According to r²SCAN, an O atom (neighbours Ga at 1.80 Å (which has 4 O), Ga at 1.85 Å (4 O), In at 2.16 Å (6 O); 3.65 Å from the defect) at an O vacancy holding one H (charge +1; as H on metal; the missing O was bonded to 1 In, 1 Ga and 2 Zn; nearest metals Zn at 1.8 Å, In at 2.2 Å, Zn at 2.3 Å, Zn at 3.0 Å and Ga at 3.1 Å) in a-InGaZnO4 (cooling rate 3 K/ps) (remark: such values missed their lab check; a learned potential made the glass) has a quadrupole coupling C_Q of ¹⁷O of 5.25 MHz and a field-gradient asymmetry η of 0.40.

At the r²SCAN level, an O atom (bonded to 1 In and 3 Zn; 2.60 Å from the defect) at interstitial H (charge -1; as H on metal; nearest metals Zn at 1.7 Å, Zn at 1.8 Å, In at 2.1 Å, Zn at 3.1 Å and Zn at 3.7 Å) in amorphous In-Zn oxide (In:Zn = 1:2) (remark: such values missed their lab check; a learned potential made the glass; usually not the lowest form at this charge) shows a quadrupole coupling C_Q of ¹⁷O of -2.79 MHz and a field-gradient asymmetry η of 0.84.

At the r²SCAN level, an O atom (bonded to 2 In and 1 Ga at 1.78 to 2.11 Å) in amorphous In-Ga oxide (In:Ga = 3:1) (defect-free, quenched sample 4) (remark: such values missed their lab check; a learned potential made the glass) shows a quadrupole coupling C_Q of ¹⁷O of 4.80 MHz and a field-gradient asymmetry η of 0.29.

According to r²SCAN, an O atom (bonded to 2 In and 3 Zn; 2.82 Å from the defect) at interstitial H (charge -1; as H on metal; nearest metals Zn at 1.8 Å, Zn at 1.9 Å, In at 2.1 Å, Zn at 2.9 Å and Zn at 3.0 Å) in amorphous In-Zn-O with In:Zn = 1:3 (remark: such values missed their lab check; a learned potential made the glass; usually not the lowest form at this charge; the sign means little, as η is near 1) has a quadrupole coupling C_Q of ¹⁷O of 2.03 MHz and a field-gradient asymmetry η of 0.94.

According to HSE06 on r2SCAN geometries, an O atom (bonded to 3 In and 1 Zn; 3.39 Å from the defect) at interstitial H (charge +1; as a hydroxyl; nearest metals Ga at 2.3 Å, Zn at 2.5 Å, In at 2.7 Å, Ga at 2.7 Å and Zn at 2.8 Å) in a-InGaZnO (In:Ga:Zn = 2:1:1) (remark: such values missed their lab check; a learned potential made the glass) has a quadrupole coupling C_Q of ¹⁷O of -1.53 MHz.

At the HSE06 on r2SCAN geometries level, an O atom (bonded to 4 In; 3.67 Å from the defect) at interstitial H (charge -1; as a hydroxyl; nearest metals In at 2.7 Å, In at 2.9 Å, In at 2.9 Å, In at 3.0 Å and In at 3.2 Å) in a-In2O3 (remark: such values missed their lab check; a learned potential made the glass; the structure isn't a minimum in HSE06; it may ionize in a larger cell; metals trap two of the electrons, and in HSE06 such forms are almost never as stable as charge +1; includes a lasting rearrangement of the glass) shows a quadrupole coupling C_Q of ¹⁷O of -1.78 MHz.

According to r²SCAN, an O atom (bonded to 3 In and 1 Zn; 3.05 Å from the defect) at an O vacancy holding one H (charge +1; as H on metal; the missing O was bonded to 2 In, 1 Ga and 1 Zn; nearest metals In at 2.1 Å, Zn at 2.2 Å, In at 2.2 Å, Ga at 2.4 Å and In at 3.6 Å) in a-InGaZnO (In:Ga:Zn = 10:1:1) (remark: such values missed their lab check; a learned potential made the glass) has a quadrupole coupling C_Q of ¹⁷O of -1.68 MHz and a field-gradient asymmetry η of 0.77.

At the LAK on r2SCAN geometries level, an O atom (bonded to 4 In; 3.10 Å from the defect) at an O vacancy holding two H (charge +2; as one H on metal and a hydroxyl; the missing O was bonded to 3 In; nearest metals In at 2.0 Å, In at 2.3 Å, In at 2.6 Å, In at 2.9 Å and In at 3.3 Å) in amorphous In-Ga-Zn oxide (In:Ga:Zn = 5:1:6) (remark: such values missed their lab check; a learned potential made the glass) shows a quadrupole coupling C_Q of ¹⁷O of 1.34 MHz.

At the LAK on r2SCAN geometries level, an O atom (bonded to 3 Ga; 2.65 Å from the defect) at an O vacancy holding one H (charge +1; as H on metal; the missing O was bonded to 3 Ga; nearest metals Ga at 1.9 Å, Ga at 2.1 Å, Ga at 2.3 Å, In at 3.0 Å and Ga at 3.4 Å) in amorphous In-Ga-O with In:Ga = 1:5 (remark: such values missed their lab check; a learned potential made the glass) shows a quadrupole coupling C_Q of ¹⁷O of 5.35 MHz.

At the r²SCAN level, an O atom (bonded to 2 In and 1 Ga; 1.61 Å from the defect) at interstitial H (charge +1; as a hydroxyl; nearest metals Ga at 2.5 Å, In at 2.6 Å, In at 2.6 Å, In at 2.9 Å and In at 2.9 Å) in amorphous In-Ga-O with In:Ga = 1:2 (remark: such values missed their lab check; a learned potential made the glass; includes a lasting rearrangement of the glass) shows a quadrupole coupling C_Q of ¹⁷O of 4.42 MHz and a field-gradient asymmetry η of 0.10.

At the HSE06 on r2SCAN geometries level, an O atom (neighbours Zn at 1.90 Å (which has 3 O), Ga at 1.93 Å (5 O), In at 2.16 Å (4 O); 2.15 Å from the defect) at an O vacancy (charge +2; the missing O was bonded to 1 In and 3 Zn; nearest metals In at 1.6 Å, Zn at 2.5 Å, Zn at 2.5 Å, Zn at 2.7 Å and Ga at 3.0 Å) in amorphous In-Ga-Zn oxide (In:Ga:Zn = 1:1:4) (remark: such values missed their lab check; a learned potential made the glass) shows a quadrupole coupling C_Q of ¹⁷O of 5.96 MHz and a field-gradient asymmetry η of 0.65.

At the LAK on r2SCAN geometries level, an O atom (bonded to 3 In; 2.72 Å from the defect) at interstitial H (charge -1; as H on metal; nearest metals In at 2.0 Å, In at 2.0 Å, In at 2.8 Å, In at 2.9 Å and In at 3.0 Å) in a-InGaZnO (In:Ga:Zn = 3:1:1) (remark: such values missed their lab check; a learned potential made the glass; usually not the lowest form at this charge; includes a lasting rearrangement of the glass) shows a quadrupole coupling C_Q of ¹⁷O of 5.23 MHz.

According to LAK on r2SCAN geometries, an O atom (bonded to 1 In and 3 Zn at 1.97 to 2.15 Å) in a-InGaZnO (In:Ga:Zn = 3:1:2) (defect-free, quenched sample 4) (remark: such values missed their lab check; a learned potential made the glass) has a quadrupole coupling C_Q of ¹⁷O of 2.15 MHz.

According to HSE06 on r2SCAN geometries, an O atom (bonded to 1 In and 3 Zn; 3.13 Å from the defect) at an O vacancy holding one H (charge -1; as H on metal; the missing O was bonded to 4 Zn; nearest metals Zn at 1.8 Å, Zn at 1.9 Å, Zn at 2.1 Å, Zn at 2.7 Å and Zn at 3.1 Å) in amorphous In-Zn-O with In:Zn = 1:5 (remark: such values missed their lab check; a learned potential made the glass; it may ionize in a larger cell; metals trap two of the electrons, and in HSE06 such forms are almost never as stable as charge +1) has a quadrupole coupling C_Q of ¹⁷O of -1.92 MHz.

According to r2SCAN with semicore states, an O atom (bonded to 3 In at 2.07 to 2.15 Å) in a-InGaZnO (In:Ga:Zn = 4:2:3) (defect-free, quenched sample 4) (remark: such values missed their lab check; a learned potential made the glass) has a quadrupole coupling C_Q of ¹⁷O of 3.67 MHz.

At the HSE06 on r2SCAN geometries level, an O atom (bonded to 2 In and 2 Zn at 1.88 to 2.41 Å) in a-InGaZnO (In:Ga:Zn = 1:1:2) (defect-free, quenched sample 5) (remark: such values missed their lab check; a learned potential made the glass) shows a quadrupole coupling C_Q of ¹⁷O of -2.42 MHz.